Calculated properties

Task: estimate the DFT (r2SCAN) result for a neutral H interstitial in MgN₄Ta₂ in Cmcm (42-atom cell, chemical potentials of the pure elements).
Answer: formation energy 0.1 eV

Q: What does MACE-MPA-0 (machine-learned potential) give for neutral antisite Re on the Nb sublattice (site 2 of 2) in Nb₂ReSe₈W in Pmm2 (24-atom cell, chemical potentials of the pure elements) (remark: doubtful: it includes the strain energy of another functional's geometry)?
A: The formation energy is 1.6 eV.

Q: What does MACE-MPA-0 (machine-learned potential) give for a neutral vacant Ag site in AgBaMg in P4/nmm (24-atom cell, chemical potentials of the pure elements)?
A: The formation energy is 1.0 eV.

Task: estimate the DFT-PBEsol result for a neutral Li interstitial in Cl₂FrK in R-3m (28-atom cell, chemical potentials of the pure elements).
Answer: formation energy 1.4 eV

Q: What does DFT-PBEsol give for a neutral H interstitial in BaBiO₆Pt in P312 (27-atom cell, chemical potentials of the pure elements)?
A: The formation energy is -1.6 eV.

Task: estimate the DFT (r2SCAN) result for a neutral vacant B site (3-fold site) in B₃V in C2/m (V-rich environment, 24 atoms per supercell).
Answer: formation energy 1.8 eV

Q: What does GAM give for a neutral vacant Li site (site 2 of 2) in Cs₂Li₂Se₄Zr in C222 (36-atom cell, chemical potentials of the pure elements) (remark: doubtful: it includes the strain energy of another functional's geometry)?
A: The formation energy is 2.4 eV.

Task: estimate the DFT (r2SCAN) result for a neutral vacant Co site (6-fold site) in BCo₄Gd in P6/mmm (36-atom cell, chemical potentials of the pure elements).
Answer: formation energy 0.9 eV